Compound, Symmetry, System, Functional, Remark, μh (photodiode) [cm²/(V s)]
monoclinic Na2ZnSi3O8, "P21, #4", "wavelength: 193, thickness: 2000, diameter: 80, bias: 5, gap: HSE06, bands: semilocal, hole mobility: 0.27", a device simulation on DFT inputs, with an input set by hand, 0.3
monoclinic Li2SnO3, -, "wavelength: 193, thickness: 2000, diameter: 50, bias: 3, gap: HSE06, bands: semilocal, hole mobility: 1, permittivity: 7.5, shift: 1", a device simulation on DFT inputs, with an input set by hand, 1.0
tetragonal CsMg4Sb2P, "P4/mmm, #123", "wavelength: 355, thickness: 2000, diameter: 80, bias: 5, gap: HSE06, bands: semilocal, electron mobility: 200", AMSET (on r²SCAN's bands), with an input set by hand, 21.9